DFT results

At the PBEsol on HSE06 geometries level, iron replacing gallium complexed with arsenic replacing nitrogen in hexagonal GaN (charge -1, spin 2, about C1 symmetry, nucleus: Ga with 4 N at 1.91 to 1.96 Å, 3.15 Å from the atom with the most spin, mean of 2 alike) shows a C<sub>Q</sub>(⁶⁹Ga) of -12.0 MHz and a net spin within the atom's Voronoi cell of 0.011 electrons. According to DD-PBE0 on HSE06 geometries, indium replacing gallium complexed with iron replacing gallium in beta-Ga<sub>2</sub>O<sub>3</sub> (charge +1, spin 2, on the Ga site with 6 O at a mean 2.00 Å and the Ga site with 6 O at a mean 2.00 Å, about C1 symmetry, nucleus: Ga with 6 O at 1.91 to 2.13 Å, 3.03 Å from the atom with the most spin) (remark: the ground state is unsure) has a C<sub>Q</sub>(⁶⁹Ga) of 13.6 MHz and a net spin within the atom's Voronoi cell of 0.004 electrons.